r2SCAN ΔSCF on r2SCAN+rVV10 geometries gives a Cl atom (bonded to 2 La of the surface) of reacted SiH2Cl2 (split into ClH2Si (on La and O) and Cl (on La)) on pristine hexagonal La₂O₃(0001) (adsorbate coverage of 0.83 per nm²) (remark: not checked against measurements; other products may be lower) an initial-state part of the Cl 2p3/2 shift (relative to Cl bonded to Si in gaseous SiH2Cl2) of -2.30 eV.